DFT results

Formula & Space group & System & Theory & Remark & Result \\
\hline
LaSH & P4/nmm, no. 129 & - & PET-OMat-S (machine-learned potential) & - & frequency of the lowest Γ-point optical mode (negative values denote imaginary frequencies) 95.82 cm-1 \\
CdInAlO4 & R3m, no. 160 & - & MACE-MPA-0+D3(BJ) (machine-learned potential) & - & frequency of the lowest Γ-point optical mode (negative values denote imaginary frequencies) 70.77 cm-1 \\
Ag2NiSn & Pmn21, no. 31 & - & PET-OMat-S (machine-learned potential) & - & frequency of the lowest Γ-point optical mode (negative values denote imaginary frequencies) 56.64 cm-1 \\
MgFeF4 & Cmmm, no. 65 & - & PET-OMat-S (machine-learned potential) & - & frequency of the lowest Γ-point optical mode (negative values denote imaginary frequencies) 64.91 cm-1 \\
ordered InTe0.5Se0.5 & R3m, no. 160 & - & PBE+D3(BJ) & - & frequency of the lowest Γ-point optical mode (negative values denote imaginary frequencies) 35.65 cm-1 \\
TiTaGe2 & Amm2 & - & PBE & - & frequency of the lowest Γ-point optical mode (negative values denote imaginary frequencies) 93.52 cm-1 \\
TiNiCuZn & P4mm, no. 99 & - & PBE & - & frequency of the lowest Γ-point optical mode (negative values denote imaginary frequencies) 136.4 cm-1 \\
NbVN2 & P3m1, no. 156 & - & PET-MAD-S 1.6 (machine-learned potential) & - & frequency of the lowest Γ-point optical mode (negative values denote imaginary frequencies) 112.0 cm-1 \\
CoNi2Cu2 & I4/mmm, no. 139 & - & EAM (force field) & - & frequency of the lowest Γ-point optical mode (negative values denote imaginary frequencies) 117.3 cm-1 \\
V2CrFe & P4/mmm & - & SevenNet-l3i5 (machine-learned potential) & - & frequency of the lowest Γ-point optical mode (negative values denote imaginary frequencies) -43.74 cm-1 \\
ordered Ga0.2Al0.8As & Imm2, no. 44 & - & MACE-MPA-0 (machine-learned potential) & - & frequency of the lowest Γ-point optical mode (negative values denote imaginary frequencies) 67.65 cm-1 \\
HfZrN2 & P-6m2 & - & PBE & - & frequency of the lowest Γ-point optical mode (negative values denote imaginary frequencies) 147.4 cm-1 \\
ordered Ta0.5Nb0.5N & P-6m2, no. 187 & - & LDA & - & frequency of the lowest Γ-point optical mode (negative values denote imaginary frequencies) 187.6 cm-1 \\
PtS2 & P-3m1, no. 164 & nanosheet, 3L & PET-OMat-S+D3(BJ) (machine-learned potential) & - & frequency of the lowest Γ-point optical mode (negative values denote imaginary frequencies) 25.16 cm-1 \\
In3PAsSb & Cm, no. 8 & - & PBEsol & - & frequency of the lowest Γ-point optical mode (negative values denote imaginary frequencies) 43.45 cm-1 \\
Nb2W3 & Fmmm, no. 69 & - & PBE & - & frequency of the lowest Γ-point optical mode (negative values denote imaginary frequencies) 66.30 cm-1 \\
ordered PbS0.4Se0.6 & I4/mmm, no. 139 & - & MACE-MPA-0 (machine-learned potential) & - & frequency of the lowest Γ-point optical mode (negative values denote imaginary frequencies) -46.03 cm-1 \\
HfCoNiSi2 & I-4m2, no. 119 & - & PET-OMat-S (machine-learned potential) & - & frequency of the lowest Γ-point optical mode (negative values denote imaginary frequencies) 135.3 cm-1 \\
Hf3S5Se & Cm, no. 8 & - & PET-OMat-S+D3(BJ) (machine-learned potential) & - & frequency of the lowest Γ-point optical mode (negative values denote imaginary frequencies) 51.56 cm-1 \\
ordered In0.8Al0.2P & I-4, no. 82 & - & PET-OMAD-S (machine-learned potential) & - & frequency of the lowest Γ-point optical mode (negative values denote imaginary frequencies) 73.28 cm-1 \\
NiCuAl & P3m1, no. 156 & - & PET-OMat-S (machine-learned potential) & - & frequency of the lowest Γ-point optical mode (negative values denote imaginary frequencies) 109.1 cm-1 \\
PtNiSi & F-43m, no. 216 & - & SevenNet-l3i5 (machine-learned potential) & - & frequency of the lowest Γ-point optical mode (negative values denote imaginary frequencies) 158.9 cm-1 \\
Ti6CN5 & Cmmm, no. 65 & - & SevenNet-0 (machine-learned potential) & - & frequency of the lowest Γ-point optical mode (negative values denote imaginary frequencies) 162.7 cm-1 \\
CoNiGeSi & Pmm2, no. 25 & - & PET-OMat-S (machine-learned potential) & doubtful: it relaxed to a cell whose proportions differ from the given one's by over 8% & frequency of the lowest Γ-point optical mode (negative values denote imaginary frequencies) 142.1 cm-1 \\
ZnSnO3 & C2/m & - & PBE & - & frequency of the lowest Γ-point optical mode (negative values denote imaginary frequencies) 71.74 cm-1 \\
Bi2PCl2I & Pmn21, no. 31 & - & LDA & - & frequency of the lowest Γ-point optical mode (negative values denote imaginary frequencies) 27.33 cm-1 \\
TiWAl6 & C2/m, no. 12 & - & EAM (force field) & doubtful: it relaxed to a cell whose proportions differ from the given one's by over 8% & frequency of the lowest Γ-point optical mode (negative values denote imaginary frequencies) 76.11 cm-1 \\
ordered LiGa0.5Al0.5O2 & C2/m, no. 12 & - & PBE & - & frequency of the lowest Γ-point optical mode (negative values denote imaginary frequencies) 204.2 cm-1; relative permittivity εr (electronic contribution, averaged over directions) 3.420 \\
Cd2Al5 & I4/mmm, no. 139 & - & PET-OMat-S (machine-learned potential) & - & frequency of the lowest Γ-point optical mode (negative values denote imaginary frequencies) 13.22 cm-1 \\
TaGa2Al & I-4m2 & - & PET-OMat-S (machine-learned potential) & - & frequency of the lowest Γ-point optical mode (negative values denote imaginary frequencies) 97.71 cm-1 \\
IrCo4 & C2/m, no. 12 & - & SevenNet-l3i5 (machine-learned potential) & - & frequency of the lowest Γ-point optical mode (negative values denote imaginary frequencies) 86.55 cm-1 \\
Bi2Sb2S3Te3 & C2/m & - & MACE-MPA-0+D3(BJ) (machine-learned potential) & - & frequency of the lowest Γ-point optical mode (negative values denote imaginary frequencies) 40.25 cm-1 \\